| Formula | Space group | System | Theory | Result |
|---|---|---|---|---|
| Pb7S5Se2 | C2/m, No. 12 | under biaxial strain of +1.5% in the (001) plane | HSE06 hybrid DFT | distance from S to its farthest first-shell neighbor 3.047 Å; lattice strain perpendicular to the (001) planes -1.248 % |
| hafnium trisulfide | P2_1/m, No. 11 | -3% uniaxial strain parallel to [100] | HSE06+D3 | distance from S to its farthest first-shell neighbor 2.640 Å; average strain perpendicular to the loading direction 0.428 % |
| STe2Zn3 | C222, No. 21 | under biaxial strain of -0.75% in the (001) plane | HSE06 hybrid DFT | distance from S to its farthest first-shell neighbor 2.456 Å; lattice strain perpendicular to the (001) planes 0.583 % |
| C34H22S4 | C2/m | at 0.5 GPa | rVV10 | distance from S to its farthest first-shell neighbor 1.765 Å; relative volume variation -3.906 % |
| InKS2 | Pna2_1, No. 33 | under biaxial strain of +2% in the (100) plane | r2SCAN meta-GGA | distance from S to its farthest first-shell neighbor 2.507 Å; lattice strain perpendicular to the (100) planes -1.593 % |
| S | Cmcm | at 4.5 GPa | HSE06+D3 | distance from S to its farthest first-shell neighbor 1.854 Å; relative volume variation -21.82 % |
| CdHg4MgS6 | Cm, No. 8 | +1.6% uniaxial strain parallel to [100] | HSE06 hybrid DFT | distance from S to its farthest first-shell neighbor 2.580 Å; average strain perpendicular to the loading direction -0.562 % |
| pentavanadium octasulfide | C2/m, No. 12 | under biaxial strain of +1% in the (100) plane | r2SCAN meta-GGA | distance from S to its farthest first-shell neighbor 2.514 Å; lattice strain perpendicular to the (100) planes -0.482 % |